At the r2SCAN+U level, tetragonal K2MnV2O7 [P-421m] shows a magnetic moment of 0.0 μB/atom.
According to DFT (PBEsol), trigonal V6Sn2C [P-3m1] has a magnetic moment of 0.0 μB/atom.
According to DFT (r2SCAN), rhombohedral TiNi3 [R-3m] has a magnetic moment of 0.0 μB/atom.
At the DFT (r2SCAN) level, tetragonal Fe2AlSn [P4/mmm] shows a magnetic moment of 0.0 μB/atom.
According to DFT (r2SCAN), triclinic Mg2TiNbO5N [P-1] has a magnetic moment of 0.0 μB/atom.
At the DFT (r2SCAN) level, orthorhombic Ta2MoN [Pmma] shows a magnetic moment of 0.0 μB/atom.
At the DFT (r2SCAN) level, hexagonal LiFe3Ni3P4 [P-6m2] shows a magnetic moment of 0.0 μB/atom.
According to DFT (r2SCAN), tetragonal Mn2CoGeN [P4/mmm] (remark: the magnetic order is undecided) has a magnetic moment of 0.3 μB/atom.
At the r2SCAN+rVV10 level, AlTa3N6 [R-3] shows a magnetic moment of 0.0 μB/atom.
According to DFT (r2SCAN), orthorhombic CaMg2Pd [Cmcm] has a magnetic moment of 0.0 μB/atom.
At the DFT (r2SCAN) level, hexagonal Mo3GaC2 [P-6m2] shows a magnetic moment of 0.0 μB/atom.
At the r2SCAN+rVV10 level, orthorhombic Cs3Ba2SrBi3 [Amm2] shows a magnetic moment of 0.0 μB/atom.
At the DFT (LDA) level, hexagonal LiPtSb [P63/mmc] shows a magnetic moment of 0.0 μB/atom.
According to DFT (r2SCAN), orthorhombic LiLaV2O6 [Cmmm] has a magnetic moment of 0.0 μB/atom.
According to r2SCAN+rVV10, triclinic BiSb2S5 [P-1] has a magnetic moment of 0.0 μB/atom.
At the DFT (r2SCAN) level, rhombohedral LiTaO2 [R3m] shows a magnetic moment of 0.0 μB/atom.
At the r2SCAN+D4 level, hexagonal Hf2SBr2 [P63/mmc] shows a magnetic moment of 0.0 μB/atom.
According to DFT (r2SCAN), tetragonal MnCuAs [P4/nmm] has a magnetic moment of 0.0 μB/atom.
According to r2SCAN+U, Fe17O24 [Pm] has a magnetic moment of 0.0 μB/atom.
At the DFT (r2SCAN) level, orthorhombic ScAlTiO5 [Pnma] shows a magnetic moment of 0.0 μB/atom.
According to DFT (r2SCAN), rhombohedral Ti4Mn4Al [R-3] (remark: the magnetic order is undecided) has a magnetic moment of 0.6 μB/atom.
According to r2SCAN+U, monoclinic Na2CrTcO6 [P21/c] has a magnetic moment of 0.0 μB/atom.
According to DFT (r2SCAN), LuYCo2C2 [P42/mcm] has a magnetic moment of 0.0 μB/atom.
According to r2SCAN+rVV10, orthorhombic Pd2SnBi2 [Cmcm] has a magnetic moment of 0.0 μB/atom.